Computed values

Task: estimate the SevenNet-0 (machine-learned potential) result for MgLa2O4 [I4/mmm] (uniaxially strained by +1.6% along [110]).
Answer: strain-induced change in total energy 1.587 meV per atom and applied uniaxial stress (σ > 0 for tension) 2.282 GPa

Q: What does GGA-PBE give for HfZr3O8 [Pmm2] (under biaxial strain of -0.8% in the (100) plane)?
A: The strain-induced change in total energy is 1.176 meV per atom and the half-trace of the in-plane stress tensor (compression negative) is -2.077 GPa.

Q: What does PET-OMAD-S (machine-learned potential) give for KLaBi [I4/mmm] (sheared by +6.75% between the [001] and [100] axes)?
A: The strain-induced change in total energy is 4.358 meV per atom and the shearing stress is 0.512 GPa.

Q: What does GGA-PBEsol give for a sheet of Mo2SSe3 (+1.5% biaxial strain in its plane)?
A: The strain-induced change in total energy is 6.223 meV per atom and the avg. in-plane σ2D (tension > 0) is 2.138 N/m.